Relaxed structures from a DFT study of these cases:
- ZrCl4 adsorbed on a full inhibitor layer of aniline (bound by aniline → C6H6N* + ½ H2; 4.5 per nm²) on bare TiN(100)
- the reaction [C6H6N]* + ZrCl4 → Cl* + [C6H6N]ZrCl3 at a full inhibitor layer of aniline (bound by aniline → C6H6N* + ½ H2; 4.5 per nm²) on bare TiN(100)
- the reaction ZrCl4 → ZrCl3* + Cl* at a full inhibitor layer of aniline (bound by aniline → C6H6N* + ½ H2; 4.5 per nm²) on bare TiN(100)
- ZrCl4 adsorbed on a full inhibitor layer of aniline (bound by aniline → C6H6N* + ½ H2; 4.5 per nm²), less one molecule per cell, on bare TiN(100)
- the reaction ZrCl4 → ZrCl3* + Cl* at a full inhibitor layer of aniline (bound by aniline → C6H6N* + ½ H2; 4.5 per nm²), less one molecule per cell, on bare TiN(100)
- the reaction [C6H6N]* + ZrCl4 → Cl* + [C6H6N]ZrCl3 at a full inhibitor layer of aniline (bound by aniline → C6H6N* + ½ H2; 4.5 per nm²), less one molecule per cell, on bare TiN(100)

They can include metastable forms and reference structures, such as a clean host or a free molecule. Learned potentials proposed many of the starting structures, and made any amorphous part.

A slab (C42Cl4H42N87Ti80Zr), relaxed in r2SCAN+rVV10 with the first 80 atoms held:
256
Lattice="13.3585 0 0 0 13.3585 0 0 0 25" pbc="T T F"
N 0 0 6
N 6.679 0 6
Ti 4.676 0.668 6
Ti 11.355 0.668 6
N 2.672 1.336 6
N 9.351 1.336 6
Ti 0.668 2.004 6
Ti 7.347 2.004 6
N 5.343 2.672 6
N 12.023 2.672 6
Ti 3.34 3.34 6
Ti 10.019 3.34 6
N 1.336 4.008 6
N 8.015 4.008 6
Ti 6.011 4.676 6
Ti 12.691 4.676 6
N 4.008 5.343 6
N 10.687 5.343 6
Ti 2.004 6.011 6
Ti 8.683 6.011 6
N 0 6.679 6
N 6.679 6.679 6
Ti 4.676 7.347 6
Ti 11.355 7.347 6
N 2.672 8.015 6
N 9.351 8.015 6
Ti 0.668 8.683 6
Ti 7.347 8.683 6
N 5.343 9.351 6
N 12.023 9.351 6
Ti 3.34 10.019 6
Ti 10.019 10.019 6
N 1.336 10.687 6
N 8.015 10.687 6
Ti 6.011 11.355 6
Ti 12.691 11.355 6
N 4.008 12.023 6
N 10.687 12.023 6
Ti 2.004 12.691 6
Ti 8.683 12.691 6
Ti 0 0 8.112
Ti 6.679 0 8.112
N 4.676 0.668 8.112
N 11.355 0.668 8.112
Ti 2.672 1.336 8.112
Ti 9.351 1.336 8.112
N 0.668 2.004 8.112
N 7.347 2.004 8.112
Ti 5.343 2.672 8.112
Ti 12.023 2.672 8.112
N 3.34 3.34 8.112
N 10.019 3.34 8.112
Ti 1.336 4.008 8.112
Ti 8.015 4.008 8.112
N 6.011 4.676 8.112
N 12.691 4.676 8.112
Ti 4.008 5.343 8.112
Ti 10.687 5.343 8.112
N 2.004 6.011 8.112
N 8.683 6.011 8.112
Ti 0 6.679 8.112
Ti 6.679 6.679 8.112
N 4.676 7.347 8.112
N 11.355 7.347 8.112
Ti 2.672 8.015 8.112
Ti 9.351 8.015 8.112
N 0.668 8.683 8.112
N 7.347 8.683 8.112
Ti 5.343 9.351 8.112
Ti 12.023 9.351 8.112
N 3.34 10.019 8.112
N 10.019 10.019 8.112
Ti 1.336 10.687 8.112
Ti 8.015 10.687 8.112
N 6.011 11.355 8.112
N 12.691 11.355 8.112
Ti 4.008 12.023 8.112
Ti 10.687 12.023 8.112
N 2.004 12.691 8.112
N 8.683 12.691 8.112
N 0.004 0.011 10.237
Ti 4.696 0.646 10.232
Ti 11.344 0.667 10.227
N 2.681 1.334 10.229
N 9.347 1.332 10.246
Ti 0.682 2.043 10.212
Ti 7.352 2.016 10.24
N 12.015 2.681 10.234
Ti 3.337 3.354 10.219
Ti 9.987 3.356 10.225
N 1.342 4.012 10.249
Ti 6.045 4.68 10.241
Ti 12.722 4.689 10.216
Ti 1.967 5.997 10.228
Ti 8.633 6.002 10.22
Ti 4.693 7.337 10.239
Ti 11.382 7.33 10.209
N 9.354 8.007 10.242
Ti 0.686 8.676 10.225
Ti 7.338 8.682 10.227
N 5.331 9.353 10.246
N 12.022 9.35 10.229
Ti 9.993 10.04 10.206
Ti 12.726 11.346 10.218
N 10.692 12.024 10.23
Ti 2.012 12.672 10.231
Ti 8.66 12.673 10.23
N 6.684 0 10.251
N 5.344 2.672 10.261
N 8.012 4.004 10.256
N 4.009 5.347 10.251
N 10.681 5.346 10.25
N 0.001 6.684 10.254
N 6.671 6.683 10.266
N 2.679 8.01 10.258
Ti 3.316 10.048 10.251
N 1.338 10.684 10.261
N 8.011 10.679 10.258
Ti 6.025 11.349 10.252
N 4.016 12.022 10.268
Ti 13.35 0.009 12.22
Ti 2.68 1.362 12.21
Ti 12.032 2.672 12.214
Ti 4.004 5.34 12.24
Ti 9.358 8.012 12.219
Ti 12.031 9.347 12.206
Ti 5.342 9.359 12.237
Ti 10.686 12.042 12.228
N 4.678 0.659 12.302
Ti 9.359 1.345 12.267
N 0.665 2.015 12.311
N 7.355 1.985 12.313
Ti 5.351 2.631 12.322
N 3.343 3.341 12.297
N 10.034 3.35 12.318
N 12.673 4.674 12.313
Ti 10.676 5.35 12.252
N 8.698 6.025 12.331
N 11.321 7.355 12.288
Ti 2.648 8.02 12.276
N 0.664 8.674 12.298
N 7.348 8.674 12.316
N 10.053 10.006 12.293
N 12.676 11.37 12.335
N 8.711 12.674 12.335
Ti 6.703 13.319 12.327
N 11.365 0.678 12.381
N 6.002 4.686 12.355
N 2.006 6.005 12.364
N 4.656 7.349 12.364
N 3.341 10.031 12.365
N 6.021 11.337 12.36
Ti 3.987 12.065 12.397
N 1.99 12.719 12.357
Ti 1.352 3.985 12.544
Ti 8.023 4.002 12.521
Ti 6.658 6.689 12.545
Ti 13.339 6.657 12.489
Ti 8.082 10.645 12.522
Ti 1.328 10.697 12.482
H 10.076 2.259 14.285
H 3.105 8.868 14.343
H 10.826 11.221 14.294
H 1.41 1.252 14.404
N 13.052 6.834 14.419
N 1.289 3.942 14.521
N 7.961 3.863 14.464
N 6.759 6.832 14.545
N 8.265 10.354 14.495
N 1.06 10.563 14.492
H 4.747 5.07 14.629
H 5.611 10.581 14.624
H 0.102 7.71 14.736
N 3.781 12.42 14.699
H 2.814 12.747 14.738
Cl 4.838 2.34 14.827
H 7.578 7.376 14.815
H 0.268 11.103 14.827
Cl 7.027 13.249 14.837
H 7.286 4.507 14.864
H 1.183 4.901 14.858
H 7.437 9.922 14.89
H 12.129 4.42 14.976
C 2.362 8.609 15.097
C 9.473 2.109 15.176
C 11.931 6.547 15.174
C 1.02 1.651 15.333
C 10.409 11.205 15.296
C 8.381 2.967 15.405
C 11.546 5.219 15.417
C 1.32 9.527 15.35
C 0.969 3.048 15.517
C 5.009 10.5 15.524
C 9.112 10.707 15.515
C 5.095 5.403 15.602
H 11.426 8.61 15.57
C 6.169 6.305 15.672
H 3.421 6.876 15.724
C 3.945 11.401 15.667
C 11.176 7.574 15.777
C 2.591 7.533 15.937
H 10.827 0.668 15.981
H 12.209 11.987 16.134
H 0.647 13.065 16.12
Zr 4.989 0.211 16.17
C 9.948 1.269 16.173
C 0.582 0.774 16.311
C 11.232 11.57 16.35
C 10.579 4.934 16.376
H 6.059 8.843 16.365
C 0.559 9.31 16.52
C 5.273 9.57 16.509
H 10.39 3.905 16.642
H 3.673 4.188 16.637
C 7.767 2.917 16.675
C 4.496 4.886 16.743
C 10.176 7.276 16.688
C 0.531 3.497 16.781
H 13.115 9.998 16.759
H 6.933 3.58 16.879
C 8.708 10.589 16.862
C 3.207 11.388 16.865
H 0.497 4.566 16.964
C 9.896 5.953 17.021
C 6.631 6.634 16.967
H 2.388 12.087 16.995
C 1.802 7.31 17.057
H 7.479 7.303 17.058
H 7.701 10.249 17.075
H 9.645 8.095 17.162
C 0.789 8.222 17.345
C 9.334 1.231 17.416
C 0.099 1.239 17.527
Cl 3.604 1.416 17.689
C 8.241 2.065 17.655
H 1.998 6.464 17.704
C 4.521 9.541 17.678
C 10.819 11.434 17.667
C 0.098 2.613 17.754
H 9.152 5.711 17.77
C 3.494 10.457 17.855
C 9.54 10.939 17.908
C 4.953 5.241 18.004
Cl 6.231 12.662 18.007
C 6.034 6.117 18.102
H 9.7 0.567 18.188
H 0.159 8.082 18.217
H 13.11 0.551 18.288
H 4.731 8.795 18.434
H 11.468 11.724 18.485
H 7.751 2.046 18.622
H 13.103 3.003 18.701
H 2.903 10.448 18.761
H 4.491 4.825 18.891
H 9.174 10.844 18.924
H 6.424 6.392 19.077

A slab (C36ClH36N86Ti80), relaxed in r2SCAN+rVV10 with the first 80 atoms held:
239
Lattice="13.3585 0 0 0 13.3585 0 0 0 25" pbc="T T F"
N 0 0 6
N 6.679 0 6
Ti 4.676 0.668 6
Ti 11.355 0.668 6
N 2.672 1.336 6
N 9.351 1.336 6
Ti 0.668 2.004 6
Ti 7.347 2.004 6
N 5.343 2.672 6
N 12.023 2.672 6
Ti 3.34 3.34 6
Ti 10.019 3.34 6
N 1.336 4.008 6
N 8.015 4.008 6
Ti 6.011 4.676 6
Ti 12.691 4.676 6
N 4.008 5.343 6
N 10.687 5.343 6
Ti 2.004 6.011 6
Ti 8.683 6.011 6
N 0 6.679 6
N 6.679 6.679 6
Ti 4.676 7.347 6
Ti 11.355 7.347 6
N 2.672 8.015 6
N 9.351 8.015 6
Ti 0.668 8.683 6
Ti 7.347 8.683 6
N 5.343 9.351 6
N 12.023 9.351 6
Ti 3.34 10.019 6
Ti 10.019 10.019 6
N 1.336 10.687 6
N 8.015 10.687 6
Ti 6.011 11.355 6
Ti 12.691 11.355 6
N 4.008 12.023 6
N 10.687 12.023 6
Ti 2.004 12.691 6
Ti 8.683 12.691 6
Ti 0 0 8.112
Ti 6.679 0 8.112
N 4.676 0.668 8.112
N 11.355 0.668 8.112
Ti 2.672 1.336 8.112
Ti 9.351 1.336 8.112
N 0.668 2.004 8.112
N 7.347 2.004 8.112
Ti 5.343 2.672 8.112
Ti 12.023 2.672 8.112
N 3.34 3.34 8.112
N 10.019 3.34 8.112
Ti 1.336 4.008 8.112
Ti 8.015 4.008 8.112
N 6.011 4.676 8.112
N 12.691 4.676 8.112
Ti 4.008 5.343 8.112
Ti 10.687 5.343 8.112
N 2.004 6.011 8.112
N 8.683 6.011 8.112
Ti 0 6.679 8.112
Ti 6.679 6.679 8.112
N 4.676 7.347 8.112
N 11.355 7.347 8.112
Ti 2.672 8.015 8.112
Ti 9.351 8.015 8.112
N 0.668 8.683 8.112
N 7.347 8.683 8.112
Ti 5.343 9.351 8.112
Ti 12.023 9.351 8.112
N 3.34 10.019 8.112
N 10.019 10.019 8.112
Ti 1.336 10.687 8.112
Ti 8.015 10.687 8.112
N 6.011 11.355 8.112
N 12.691 11.355 8.112
Ti 4.008 12.023 8.112
Ti 10.687 12.023 8.112
N 2.004 12.691 8.112
N 8.683 12.691 8.112
N 13.356 0.007 10.242
Ti 4.686 0.658 10.224
Ti 11.343 0.657 10.236
N 2.677 1.33 10.246
N 9.353 1.332 10.247
Ti 0.688 2.028 10.217
Ti 7.36 1.995 10.224
N 5.343 2.678 10.238
N 12.015 2.676 10.24
Ti 3.316 3.346 10.228
Ti 9.989 3.366 10.233
Ti 6.055 4.691 10.229
Ti 12.718 4.684 10.221
N 4.007 5.343 10.245
N 10.685 5.347 10.248
Ti 1.961 6.005 10.226
Ti 8.647 6.003 10.221
Ti 4.696 7.333 10.221
Ti 11.386 7.327 10.224
N 2.677 8.006 10.241
N 9.36 8.01 10.249
Ti 0.678 8.689 10.232
Ti 7.347 8.674 10.227
N 12.017 9.349 10.239
N 5.336 9.356 10.242
Ti 3.307 10.031 10.223
Ti 9.985 10.046 10.227
Ti 12.725 11.339 10.222
Ti 6.054 11.356 10.231
N 4.016 12.019 10.245
N 10.689 12.022 10.245
Ti 1.992 12.679 10.228
Ti 8.653 12.679 10.227
N 6.676 0.001 10.271
N 1.338 4.009 10.252
N 8.016 4.002 10.253
N 0 6.686 10.256
N 6.678 6.684 10.258
N 1.338 10.685 10.258
N 8.014 10.68 10.257
Ti 5.359 2.65 12.219
Ti 12.032 2.663 12.219
Ti 4 5.353 12.237
Ti 2.652 8.029 12.24
Ti 9.35 8.018 12.232
Ti 5.349 9.339 12.221
Ti 12.044 9.344 12.225
Ti 4.008 12.033 12.238
Ti 13.351 13.354 12.229
N 4.656 0.674 12.319
Ti 2.661 1.346 12.285
Ti 9.351 1.333 12.257
N 0.658 1.985 12.307
N 7.35 1.986 12.286
N 3.365 3.35 12.327
N 10.028 3.346 12.34
N 6.012 4.679 12.331
N 12.679 4.662 12.311
Ti 10.682 5.365 12.275
N 8.693 6.022 12.325
N 4.649 7.35 12.327
N 11.349 7.36 12.314
N 0.675 8.697 12.331
N 7.349 8.675 12.323
N 3.358 10.018 12.331
N 10.025 10.002 12.322
Ti 10.682 12.037 12.257
N 2.001 12.699 12.345
N 8.696 12.698 12.337
N 11.361 0.672 12.39
N 2.01 6.017 12.359
N 6.005 11.337 12.352
N 12.684 11.358 12.35
Ti 1.359 4.002 12.487
Ti 8.027 3.989 12.521
Ti 13.354 6.64 12.499
Ti 6.662 6.677 12.512
Ti 1.363 10.7 12.542
Ti 8.037 10.683 12.53
Ti 6.668 13.356 12.469
H 10.75 10.938 14.222
H 3.346 2.194 14.38
H 10.023 2.209 14.36
H 4.932 4.731 14.414
H 3.051 8.621 14.394
N 1.247 3.81 14.465
N 7.887 3.828 14.466
N 13.216 6.683 14.474
N 6.57 6.864 14.499
N 8.088 10.721 14.51
N 1.436 10.763 14.528
H 11.139 4.978 14.555
Cl 6.434 0.16 14.796
H 7.143 4.425 14.818
H 7.182 7.606 14.833
H 0.583 4.464 14.88
H 0.608 7.229 14.895
H 7.149 10.775 14.896
H 1.079 11.634 14.915
C 2.507 1.803 14.955
C 10.967 5.948 15.036
C 1.396 2.656 15.179
C 12.044 6.848 15.177
C 10.369 11.24 15.192
C 9.507 2.224 15.317
C 2.475 8.708 15.315
C 5.002 5.216 15.384
H 3.581 0.041 15.524
C 8.402 3.074 15.493
C 5.853 6.333 15.54
C 1.708 9.871 15.534
C 8.997 11.077 15.471
H 8.95 5.483 15.563
C 2.677 0.623 15.675
C 9.758 6.186 15.685
H 12.327 11.672 15.906
C 11.862 7.961 16.017
C 0.453 2.24 16.143
H 3.211 6.857 16.081
H 12.685 8.655 16.14
H 10.88 0.849 16.2
C 11.283 11.573 16.18
H 12.947 2.869 16.34
H 3.712 3.78 16.302
C 2.637 7.747 16.301
C 10.032 1.499 16.374
C 4.344 4.645 16.466
C 9.594 7.305 16.489
C 1.732 0.233 16.613
C 10.66 8.183 16.662
C 0.622 1.054 16.836
C 7.855 3.17 16.787
C 5.956 6.869 16.844
C 1.211 10.057 16.842
C 8.599 11.285 16.81
H 7.003 3.823 16.95
H 8.659 7.467 17.009
H 6.555 7.761 16.991
H 0.628 10.944 17.057
H 7.547 11.193 17.059
H 1.882 12.692 17.194
H 10.548 9.058 17.292
C 10.874 11.747 17.494
H 13.239 0.769 17.576
C 9.482 1.607 17.645
C 2.081 7.924 17.562
C 4.499 5.164 17.744
C 8.39 2.45 17.839
C 1.394 9.104 17.829
C 9.518 11.599 17.793
C 5.306 6.289 17.917
H 2.205 7.165 18.323
H 11.588 11.994 18.272
H 9.896 1.042 18.47
H 3.996 4.709 18.587
H 7.95 2.548 18.825
H 0.969 9.275 18.812
H 9.172 11.739 18.811
H 5.422 6.726 18.902
